DFT results

HSEsol predicts that a (11-20) slab of Sc$_{2}$SbS (No. 160) (9.3 Å thick) has a near-Fermi-level density of states (DOS, window half-width ≈ 0.2 eV) of 0.184 states/eV per atom.